formula & system & method & remark & result \\
\hline
Al(CH3CH(CH2)CH3) adsorbed on Al-terminated Al3Ta(110) & - & rev-vdW-DF2 & this method missed its lab check & reaction energy of formation from solid aluminum, gaseous CH4 and gaseous H2 2.38 eV \\
displacement of H2O from [Ga(H2O)6]³⁺ by N2H4 to form [Ga(N2H5)(OH)(H2O)4]³⁺ in aqueous solution & ligand, in any protonation state: hydrazine & ωB97M-V/C-PCM//B3LYP-D4 with no outer waters & the same calculation in ωB97M-V/SMD missed its lab check & base-10 logarithm of the binding constant K at 25 °C 10.7 \\
GaP & Mg substituting for Ga (Mg_Ga), charge -1 & DFT-r2SCAN & - & d_Mg–P (4 nearest P) 2.46 Å; radial force constant k_r between Mg and each of its 4 nearest P neighbours 5.6 eV/Å² \\
an isolated pair of neutral Ti and Cd atoms & lowest electronic state found, relative to the separate atoms & scalar-relativistic r2SCAN & not checked against measurements; the basis may hold a barely bound electron too tightly & interatomic potential at 0.25 Å 10813.8 eV \\
an O vacancy with added H near the interface of amorphous SiO2 on amorphous InGaZnO4 & 0.7 Å into the amorphous InGaZnO4 from interface 2 & DFT-r2SCAN & one site in one model; a lower structure may be missing; the passivant doesn't stay bonded at the defect; includes a wider rearrangement of the stack; its depth differs with its charge; not checked against measurements & E_B, positive when bound, relative to interstitial H 4.1 Å deep in amorphous SiO2, E_F = E_VBM of amorphous InGaZnO4 0.83 eV; hydrogen binding energy with respect to interstitial H 4.1 Å into amorphous SiO2 (positive = bound), Fermi level at the conduction-band minimum of amorphous InGaZnO4 0.83 eV \\
the reaction CH3N(CH2)CH3* → CH3N(CH2)CH2* + H* on Al/Rh-terminated RhAl(110) & - & harmonic transition-state theory on RPBE//rev-vdW-DF2 & - & base-10 logarithm of the forward reaction rate constant in s⁻¹ at 200 °C 4.5; base-10 logarithm of the forward reaction rate constant in s⁻¹ at 300 °C 5.9; base-10 logarithm of the forward reaction rate constant in s⁻¹ at 400 °C 7.0; common logarithm of the rate constant of the back reaction in s⁻¹ per site, at 300 °C and unit coverages 6.2 \\
α-In2Se3-type monolayer of In2Se3 at the transition state of uniform reversal with its dipole like the polar form's & the polar form is taken with its fourfold metal below and sixfold above, in an applied vertical field D/ε0, positive upward, atoms held fixed & r2SCAN+rVV10 & not checked against measurements & energy relative to the polar phase under an electric field of 2 V/nm 30.28 meV per 5-atom cell \\
the reaction CH2CHCHO* + O* → CHCHCHO* + OH* on Cu(111) & - & rev-vdW-DF2 & this method missed its lab check & activation energy E_a (reference: reactants adsorbed separately) 1.01 eV \\